Computed values

Calculations on AgZn2GaTe4 (I-42m, No. 121) with HSE06 with spin-orbit coupling yield a calculated bandgap energy of 1.39 eV.
With HSE06, we obtain for AgCu2Ga3O6 (C2/m, No. 12) a calculated bandgap energy of 2.24 eV.
Calculations on LiTlAgInS4 (I-4, No. 82) with DD-r2SCANH with spin-orbit coupling yield a calculated bandgap energy of 1.96 eV.
Calculations on BaB6O10 (P213) with HSE06 yield a calculated bandgap energy of 7.12 eV.